Simulation summary

GGA-PBEsol predicts that the (110) surface of RuO2 [P42/mnm] (9.5 Å film) has an E_surf of 1.36 J m-2.